DFT results

N_O near the SiO2/Al0.25Ga0.75N polar-face interfaces (2.1 Å into amorphous SiO2 from interface 2 (N face, (000-1), of Al0.25Ga0.75N against SiO2), site bonded to 1 Ga + 1 Si) was studied in r2SCAN meta-GGA (remark: one site in one model; the same calculation in HSE06 missed its lab check), where its Fermi level position above the Al0.25Ga0.75N VBM where the stable charge state changes between +2 and +1 equals 0.28 eV, its Fermi level position above the Al0.25Ga0.75N VBM where the stable charge state changes between +1 and 0 equals 0.86 eV and its Fermi level position above the Al0.25Ga0.75N VBM where the stable charge state changes between 0 and -1 equals 1.75 eV. Within r2SCAN meta-GGA, the N_O centre near the interface of Al2O3-capped Al0.25Ga0.75N(0001) (1.1 Å deep in a-Al2O3 on N-face Al0.25Ga0.75N (000-1), interface 2, 3 Al neighbours) (remark: one site in one model; the same calculation in HSE06 missed its lab check) is found to have a Fermi level position above the Al0.25Ga0.75N VBM where the stable charge state changes between +1 and 0 of 0.17 eV and a Fermi level position above the Al0.25Ga0.75N VBM where the stable charge state changes between 0 and -1 of 1.64 eV. Within HISS, the O-substituted N dangling bond (two Si and one Ga back-bond) near the interface of Si3N4 grown on the polar faces of Al0.25Ga0.75N (amorphous Si3N4 on Al0.25Ga0.75N(0001) (metal polarity), interface 1, 1.4 Å into the Si3N4) (remark: one site in one model; a metastable level in HSE06; the defect moves or rebonds away from this site; the carrier is trapped on other atoms nearby; the same calculation in HSE06 missed its lab check) is found to have a Fermi level position above the Al0.25Ga0.75N VBM where the stable charge state changes between +1 and 0 of 1.41 eV.